Within HISS+SOC, Ba3MoO6 in No. 12 (remark: without LO-TO splitting) is found to have a highest-frequency Γ mode without LO–TO splitting of 816 1/cm. Within HSE, LaAuSe2 in No. 58 (under biaxial strain of -4.5% in the (010) plane) (remark: without LO-TO splitting) is found to have a highest-frequency Γ mode without LO–TO splitting of 233 1/cm. Within GGA-PBEsol, ScZrP2 in R-3m (remark: without LO-TO splitting) is found to have a highest-frequency Γ mode without LO–TO splitting of 354 1/cm. Within PET-OMat-S+D3(BJ) (machine-learned potential), ordered In0.5Al0.5P0.25As0.75 in No. 160 (+2.25% [1-100]/[11-20] shear strain) (remark: without LO-TO splitting) is found to have a highest-frequency Γ mode without LO–TO splitting of 369 1/cm.